First-principles data

Y₂Rh₅P₂ (P4/mmm)
functional: PET-OMat-S (machine-learned potential)
compression modulus: 141 GPa

MnWP₂ (P6₃/mmc)
functional: r2SCAN
remark: doubtful
compression modulus: 156 GPa

NbTa3B4 (Pmm2)
functional: MACE-MPA-0 (machine-learned potential)
compression modulus: 345 GPa

Gd₃Ag₃Si₂Ge (P6̄2m)
functional: PBEsol
compression modulus: 94 GPa

alpha-CW₂ (P3̄m1)
functional: SevenNet-0 (machine-learned potential)
compression modulus: 307 GPa

BaSr2RhO5 (Immm)
functional: PET-MAD-S 1.6 (machine-learned potential)
compression modulus: 112 GPa

Mn₄C (Pm3̄m)
functional: PBEsol
remark: doubtful
compression modulus: 229 GPa

SrTlO6Br (P312), on the lattice of SrTlO6I
functional: HSE06
compression modulus: 67 GPa